Calculated properties

(101)-oriented orthorhombic MgAgGa surface (Pnma) by DFT (r2SCAN) (remark: perhaps lowered by a distortion) → surface energy 0.93 J/m²
(103)-oriented orthorhombic tin sesquiselenide surface (Pnma) by r2SCAN+rVV10 → surface energy 0.27 J/m²
(101)-oriented tetragonal OsPtAl2 surface (P4/mmm) by DFT (r2SCAN) → surface energy 2.41 J/m²
(101)-oriented monoclinic Cd3Te2S surface (Cc) by DFT (r2SCAN) → surface energy 0.31 J/m²
Zn2SnSiAs4 (I-42m), (001) surface by r2SCAN+rVV10 (remark: may be polar) → surface energy 1.40 J/m²
(11-22)-oriented hexagonal lithium strontium orthophosphate surface (P6_3) by DFT (r2SCAN) → surface energy 0.81 J/m²
(102)-oriented monoclinic CdZnAs4 surface (Pc) by r2SCAN+rVV10 → surface energy 0.64 J/m²
(001)-oriented orthorhombic Rb3CuO2F2 surface (Immm) by r2SCAN+rVV10 → surface energy 0.38 J/m²